Q: What does DFT-r2SCAN give for an O atom (bonded to 2 Ga and 1 Zn; 2.92 Å from the defect) at an O vacancy holding two H (charge 0; as two H on metals; the missing O was bonded to 3 Ga; nearest metals Ga at 1.9 Å, Ga at 2.0 Å, Ga at 2.4 Å, Ga at 3.3 Å and Ga at 3.4 Å) in amorphous Ga-Zn mixed oxide with a molar Ga-to-Zn ratio of 2:1 (remark: such values missed their lab check; a learned potential made the glass)?
A: The electric quadrupole coupling constant C_Q of the O-17 nucleus is 5.46 MHz and the asymmetry ηQ of the quadrupole coupling tensor is 0.39.

Task: estimate the BEEF-vdW on rev-vdW-DF2 geometries result for an ordered monolayer of the amine C4H11N (R-NH2 → RNH2*, R = butyl) on clean Mo(110) single-crystal surface (molecular coverage 4.09 nm⁻², 2 per periodic cell) (remark: not checked against measurements).
Answer: per-molecule reaction energy ΔEr (from the uncoated surface and gaseous reactant, ΔEr < 0 favorable) -0.91 eV and work function Φ of the uncoated substrate 4.79 eV